DFT results

Within r2SCAN's bands fitted to HSE06's (with spin-orbit coupling), Ca3SnSe4 in P4/mmm is found to have a HSE06+SOC band gap of the bands used of 0.64 eV.
Within r2SCAN's bands fitted to HSE06's (with spin-orbit coupling), Ca2BiScO6 in P21/c is found to have a HSE06+SOC band gap of the bands used of 3.95 eV.